- samarium nickel palladium phosphide SmNiPdP₂ in I-4m2, (1 0 3) slab: RPBE adsorption energy of C by RPBE 3.05 eV, adsorption energy of CH3 by RPBE 0.54 eV, adsorption energy of C less that of CH3 by RPBE 2.51 eV
- Ho₃NiBi₃ intermetallic in I-4m2, (0 0 1) slab: RPBE adsorption energy of C by RPBE 4.00 eV, adsorption energy of CH3 by RPBE 1.21 eV, adsorption energy of C less that of CH3 by RPBE 2.79 eV
- ScPdAu₂ intermetallic in P4/mmm, (1 1 1) slab: RPBE (remark: relaxed again to a volume 8% larger than its try's) adsorption energy of C by RPBE 4.12 eV, adsorption energy of CH3 by RPBE 0.94 eV, adsorption energy of C less that of CH3 by RPBE 3.18 eV
- samarium cobalt silicide SmCo₂Si₂ in I4/mmm, (0 0 1) slab: RPBE adsorption energy of C by RPBE 2.38 eV, adsorption energy of CH3 by RPBE 0.21 eV, adsorption energy of C less that of CH3 by RPBE 2.17 eV
- TbNi₄Pb intermetallic in F-43m, (1 1 1) slab: RPBE adsorption energy of C by RPBE 1.58 eV
- cobalt tin germanide CoSn₂Ge in Cmce, (1 0 0) slab: RPBE adsorption energy of C by RPBE 3.96 eV, adsorption energy of CH3 by RPBE 1.04 eV, adsorption energy of C less that of CH3 by RPBE 2.92 eV
- Cu2Sb-type dimanganese antimonide(0 0 1): RPBE adsorption energy of C by RPBE 3.35 eV, adsorption energy of CO by RPBE -0.68 eV, adsorption energy of C less that of CO by RPBE 4.03 eV
- ZrPd₃ intermetallic in Pm-3m, (1 1 1) slab: RPBE adsorption energy of C by RPBE 3.77 eV, adsorption energy of CH3 by RPBE 0.99 eV, adsorption energy of C less that of CH3 by RPBE 2.79 eV
- Pt2InSn2 in P63/mmc, (0001) surface: RPBE adsorption energy of C by RPBE 4.58 eV, adsorption energy of CH3 by RPBE 0.96 eV, adsorption energy of C less that of CH3 by RPBE 3.62 eV
- zirconium palladium antimonide ZrPdSb in Pnma, (2 1 0) slab: RPBE adsorption energy of C by RPBE 2.33 eV, adsorption energy of CO by RPBE -0.99 eV, adsorption energy of C less that of CO by RPBE 3.32 eV
- SmNi4Si in Cmmm, (001) surface: RPBE adsorption energy of C by RPBE 2.01 eV, adsorption energy of O by RPBE -1.00 eV, adsorption energy of C less that of O by RPBE 3.02 eV
- rhenium gallium silicide Re₁₀Ga₁₁Si₉ in P4, (0 0 1) slab: RPBE adsorption energy of C by RPBE 2.36 eV, adsorption energy of O by RPBE -0.11 eV, adsorption energy of C less that of O by RPBE 2.47 eV
- palladium platinum tin phosphide Pd₄PtSnP in Pmm2, (1 1 2) slab: RPBE adsorption energy of C by RPBE 3.24 eV, adsorption energy of CH3 by RPBE 0.69 eV, adsorption energy of C less that of CH3 by RPBE 2.55 eV
- Zr₂Pt₂In intermetallic in P4/mbm, (2 0 1) slab: RPBE adsorption energy of C by RPBE 2.21 eV
- Ni₅Al intermetallic in P2/m, (0 0 1) slab: RPBE adsorption energy of C by RPBE 3.23 eV, adsorption energy of O by RPBE -0.45 eV, adsorption energy of C less that of O by RPBE 3.68 eV
- HoRhZn intermetallic in Pnma, (2 1 0) slab: RPBE adsorption energy of C by RPBE 3.25 eV
- Pt₄TlAs₄P₂(0 0 1) in Cc: RPBE adsorption energy of C by RPBE 3.67 eV, adsorption energy of CH3 by RPBE 0.14 eV, adsorption energy of C less that of CH3 by RPBE 3.53 eV
- thorium manganese germanide ThMn₂Ge₂ in I4/mmm, (0 0 1) slab: RPBE adsorption energy of C by RPBE 2.39 eV
- uranium copper germanide U₃Cu₄Ge₄ in Immm, (0 1 1) slab: RPBE adsorption energy of C by RPBE 2.25 eV